At the PBEsol level, MgZn₄O₅ (space group No. 44) shows a lattice constant a of 3.229 Å, a lattice constant b of 16.10 Å and a lattice constant c of 4.538 Å. At the PBE+D3(BJ) level, Y2Bi2Se3Te3 (space group Cm) shows a lattice constant a of 19.97 Å, a lattice constant b of 4.212 Å, a lattice constant c of 7.285 Å, a density of 6.638 g/cm³, a mean distance to the nearest neighbour of 2.923 Å and a β of the conventional cell of 97.00 °. At the LDA level, O-site Cl (next to 1 Al and 3 Ga) in Al₂InGaO₆ (space group No. 164) (doped with 16.7% chlorine) shows a lattice constant a of 3.224 Å, a lattice constant c of 13.02 Å, a mean distance from the doped site to its 4 nearest neighbours of 2.636 Å and a change in volume per atom of 17.05 %. At the PBE level, PbClI (space group Pnma) shows a lattice constant a of 8.697 Å, a lattice constant b of 4.408 Å and a lattice constant c of 11.27 Å. According to PBE, HgCdS₂ (space group No. 8) has a lattice constant a of 15.57 Å, a lattice constant b of 4.221 Å and a lattice constant c of 10.02 Å. At the LDA level, PdCo₂Si₆ (space group No. 164) shows a lattice constant a of 3.765 Å, a lattice constant c of 9.756 Å, a density of 5.447 g/cm³, a mean distance to the nearest neighbour of 2.278 Å and a shortest distance between two atoms of 2.226 Å. At the PBEsol level, a two-dimensional structure of Sb₂Se₃ shows a lattice constant a of 3.999 Å, a mean distance to the nearest neighbour of 2.819 Å, a height between the outermost atoms of 6.839 Å and a mean distance from Sb to its 6 nearest neighbours of 2.876 Å. At the PBEsol level, GeSi7 (space group R3m) shows a lattice constant a of 3.869 Å and a lattice constant c of 37.86 Å.